DFT results

Within AM05, carbon at the boron position (C$_{B}$) (site 1 of 2) in YSc$_3$B$_8$ (P6/mmm, No. 191) (1 in 16) is found to have a density of states N(E) averaged over approximately E$_F$ ± 0.4 eV of 0.300 states/eV per atom. Within PBEsol, a neutral aluminum interstitial (Al$_{i}$) in ordered Ga$_{0.75}$Al$_{0.25}$P (Amm2, No. 38) (32-atom cell) is found to have a calculated largest E$_g$ near the Fermi energy of 0.822 eV and a calculated E$_{LUMO}$ − E$_{HOMO}$ of 0.000 eV. Within rVV10, a 2D sheet of SnMgO$_2$ (Aem2, No. 39) (1 layer) is found to have a calculated minimum direct band gap of 2.228 eV. Within r2SCAN, a neutral platinum vacancy defect (Vac$_{Pt}$) in half-Heusler MnPtSb (24-atom cell, from the pure elements) is found to have an E$_{form}$ of 2.07 eV.